Computed values

formula	symmetry	method	result
BaCa2Ag2	I4/mmm	r2SCAN	total density of states (TDOS) at E_F 0.50 per eV per atom; γ_band 5.85 mJ/(mol K²)
NiPt3	P4/mmm	PBEsol	minority-spin DOS at E_F 0.77 per eV per atom
Y3RuSi3	No. 12	r2SCAN	total density of states (TDOS) at E_F 0.46 per eV per atom; γ_band 7.49 mJ/(mol K²)
BaCaGa	C2/m	r2SCAN	total density of states (TDOS) at E_F 0.54 per eV per atom; γ_band 3.81 mJ/(mol K²)